cleavage of the B–O bond in the borosilicate glass model cluster B(OH)F–OSi(OH)3 by aqueous F⁻, 3 further explicit waters, etchant at 1 mol/L, an alternative to the lowest path found, associative path by LC-ωPBE-D3(BJ)/SMD//B3LYP-D4 (remark: this method missed its lab check) => ΔG‡ at 25 °C (maximum rise in G from the reactants or any prior minimum) 98.9 kJ/mol